Calculations on a neutral Ta vacancy in ZnTa2N4 (space group Fd-3m) (28-atom cell) with PBEsol+SOC yield a net spin moment of the cell of 1.023 μB, a largest spin moment on one atom of 0.154 μB and a largest orbital moment on one atom, in size of 0.003 μB. Calculations on Cl substituting for S (3-fold site) in AgPbAsS3 (space group P21/c) (1 in 12) with DFT-r2SCAN (remark: doubtful) yield a net spin moment of the cell of 0.500 μB and a largest spin moment on one atom of 0.125 μB.